DFT results

Compound & Symmetry & System & Functional & Remark & Result \\
\hline
CrAsS4 & - & two-dimensional crystal & LDA & - & net spin moment 0.32 μB/atom \\
Ga2CuPSe2 & I-4m2 & - & PET-OMAD-S (machine-learned potential) & without LO-TO splitting & highest Γ-point phonon frequency 350 cm⁻¹ \\
N & C2/c & - & HSE06+D3 & - & average volume per atom 21.1 Å³ per atom \\
C4H2N10O7 & Pc & under 1.5 GPa pressure & r²SCAN+D3(BJ) & - & directionally averaged hole effective mass (harmonic mean) 2.750 m_e \\
Al8PtAgGd2Ge4 & C2/m & - & SevenNet-l3i5 (machine-learned potential) & - & Voigt–Reuss–Hill shear modulus 21.15 GPa; isotropic Young's modulus in the Voigt–Reuss–Hill (VRH) scheme 58.69 GPa; VRH Poisson's ratio 0.388; isotropic aggregate VP 4.461 km/s; isotropic aggregate VS 1.911 km/s; elastic Debye temperature θD 236.3 K \\
HHgOF & Pmn21 & - & SevenNet-0 (machine-learned potential) & without LO-TO splitting & highest Γ-point phonon frequency 2976 cm⁻¹ \\
Al2Ga3AsNP3 & C2221 & under biaxial strain of +0.5% in the (001) plane & PBEsol & - & computed band gap 1.03 eV \\
Sn6SSeTe4 & Cm & cell parameters taken from Zn6SSeTe4 & PBEsol & - & average distance from each atom to its closest neighbor 2.788 Å; average Sn-site bond length (first coordination sphere) 2.899 Å \\
Ag2AuIn & P4/mmm & - & SCAN+rVV10 & - & average volume per atom 17.8 Å³ per atom \\
IrTlS2 & P63/mmc & - & HISS & - & bulk elastic modulus 84 GPa \\
Pt4Ir & Immm & - & SevenNet-l3i5 (machine-learned potential) & - & ΔHf 0.01 eV/atom \\
normal spinel TiMg2O4 & - & - & LDA & - & average volume per atom 10.2 Å³ per atom \\